{"formula": "Pd2Cd", "sg": "P63/mmc", "xc": "r2SCAN", "average nearest-neighbor distance [Å]": 2.677, "lattice parameter along the a axis [Å]": 4.583, "length of lattice vector c [Å]": 5.478, "average distance from the Cd site to its 11 nearest neighbors [Å]": 2.845}
{"formula": "SnCd2GeAs4", "sg": "I-42m", "case": "+3% shear strain between [110] and [001]", "xc": "r2SCAN", "average nearest-neighbor distance [Å]": 2.527, "shortest As–neighbor distance in the first coordination shell [Å]": 2.455, "longest As bond length in the first coordination shell [Å]": 2.677}
{"formula": "Ta3B2", "sg": "P4/mbm", "case": "+1.5% uniaxial strain along [100], other dimensions held", "xc": "r2SCAN", "average nearest-neighbor distance [Å]": 2.248, "shortest Ta–neighbor distance in the first coordination shell [Å]": 2.454, "longest Ta bond length in the first coordination shell [Å]": 2.836}
{"formula": "niobia", "sg": "C2/m", "case": "+3% shear strain between [001] and [010]", "xc": "HSE06", "average nearest-neighbor distance [Å]": 1.843, "shortest O–neighbor distance in the first coordination shell [Å]": 1.805, "longest O bond length in the first coordination shell [Å]": 1.898}
{"formula": "WSnO4", "sg": "Pnna", "case": "+3.6% shear strain between [010] and [001]", "xc": "HSE06", "average nearest-neighbor distance [Å]": 1.888, "shortest W–neighbor distance in the first coordination shell [Å]": 1.794, "longest W bond length in the first coordination shell [Å]": 2.150}
{"formula": "K4Na2SbBi", "sg": "P-6m2", "case": "-3.6% uniaxial strain along [1-100], other dimensions held", "xc": "HSE06", "average nearest-neighbor distance [Å]": 3.394, "shortest Na–neighbor distance in the first coordination shell [Å]": 3.153, "longest Na bond length in the first coordination shell [Å]": 3.250}
{"formula": "CrPt12Sn3", "sg": "P4/mmm", "case": "on the lattice of CrNi12Sn3", "xc": "PBEsol", "average nearest-neighbor distance [Å]": 2.545, "average distance from the Pt site to its 12 nearest neighbors [Å]": 2.568}
{"formula": "FeHf2Si", "sg": "Amm2", "xc": "r2SCAN", "average nearest-neighbor distance [Å]": 2.553, "lattice parameter along the a axis [Å]": 3.811, "b-axis length [Å]": 3.519, "length of lattice vector c [Å]": 9.878, "minimum distance from Fe to any other atom [Å]": 2.439}
{"formula": "Cu2PtMn", "sg": "I4/mmm", "case": "spins up-up-down", "xc": "PBEsol", "average nearest-neighbor distance [Å]": 2.611}
{"formula": "Zn4MgS4Te", "sg": "I-4m2", "case": "on the lattice of MgCd4S4Te", "xc": "r2SCAN", "average nearest-neighbor distance [Å]": 2.559, "average distance from the Zn site to its 4 nearest neighbors [Å]": 2.584}
{"formula": "Pt3Co3Fe", "sg": "Cm", "case": "on the lattice of FeCo3Ni3", "xc": "PBEsol", "average nearest-neighbor distance [Å]": 2.366, "average distance from the Pt site to its 12 nearest neighbors [Å]": 2.492}
{"formula": "Al2ScBN4", "sg": "P2/m", "case": "on the lattice of GaAl2BN4", "xc": "HSE06", "average nearest-neighbor distance [Å]": 1.853, "average distance from the Sc site to its 6 nearest neighbors [Å]": 2.100}
{"formula": "As3Al2N3P2", "sg": "Cm", "case": "on the lattice of In3Al2N3P2", "xc": "r2SCAN", "average nearest-neighbor distance [Å]": 2.008, "average distance from the As site to its 4 nearest neighbors [Å]": 2.375}
{"formula": "AgInSe2", "sg": "R-3m", "case": "+3.6% shear strain between [0001] and [11-20]", "xc": "r2SCAN", "average nearest-neighbor distance [Å]": 2.746, "shortest In–neighbor distance in the first coordination shell [Å]": 2.761, "longest In bond length in the first coordination shell [Å]": 2.833}
{"formula": "BaAuAg", "sg": "C2/m", "xc": "PBEsol", "average nearest-neighbor distance [Å]": 2.978, "lattice parameter along the a axis [Å]": 11.71, "b-axis length [Å]": 4.806, "length of lattice vector c [Å]": 8.267, "interaxial angle β in the conventional cell [degrees]": 134.9, "average distance from the Ba site to its 16 nearest neighbors [Å]": 3.707}
{"formula": "InGa3PNSb2", "sg": "Pmm2", "case": "on the lattice of InGa3PNAs2", "xc": "r2SCAN", "average nearest-neighbor distance [Å]": 2.301, "average distance from the Sb site to its 4 nearest neighbors [Å]": 2.570}
{"formula": "AlGaIn4As6", "sg": "Cm", "case": "+1.6% biaxial strain in the (001) plane, other dimensions held", "xc": "r2SCAN", "average nearest-neighbor distance [Å]": 2.581, "shortest In–neighbor distance in the first coordination shell [Å]": 2.641, "longest In bond length in the first coordination shell [Å]": 2.664}
{"formula": "W3As4", "sg": "I4/mmm", "case": "on the lattice of W3Si4", "xc": "r2SCAN", "average nearest-neighbor distance [Å]": 2.519, "As-site bond distance averaged over the first neighbor shell [Å]": 2.730}
{"formula": "SnPb3S4", "sg": "C2/c", "case": "-1.5% uniaxial strain along [001], other dimensions held", "xc": "HSE06", "average nearest-neighbor distance [Å]": 2.919}
{"formula": "HfTiO4", "sg": "P-421m", "case": "+1.6% biaxial strain in the (001) plane, other dimensions held", "xc": "PBEsol", "average nearest-neighbor distance [Å]": 1.976, "shortest Ti–neighbor distance in the first coordination shell [Å]": 1.935, "longest Ti bond length in the first coordination shell [Å]": 2.051}
{"formula": "Ni2LuGe2", "sg": "I4/mmm", "case": "on the lattice of UNi2Ge2", "xc": "PBEsol", "average nearest-neighbor distance [Å]": 2.475, "average distance from the Lu site to its 16 nearest neighbors [Å]": 3.105}
{"formula": "MoRb2OCl5", "sg": "I4mm", "case": "on the lattice of K2MoOCl5", "xc": "HSE06", "average nearest-neighbor distance [Å]": 2.484, "average distance from the Rb site to its 12 nearest neighbors [Å]": 3.509}
{"formula": "Ag3Sn2Sb", "sg": "P4/mmm", "case": "on the lattice of Cu3Sn2Sb", "xc": "r2SCAN", "average nearest-neighbor distance [Å]": 2.909, "average distance from the Ag site to its 12 nearest neighbors [Å]": 2.991}
{"formula": "CuMnZr2", "sg": "Immm", "case": "+3% biaxial strain in the (001) plane, other dimensions held", "xc": "r2SCAN", "average nearest-neighbor distance [Å]": 2.808, "shortest Cu–neighbor distance in the first coordination shell [Å]": 2.821, "longest Cu bond length in the first coordination shell [Å]": 3.320}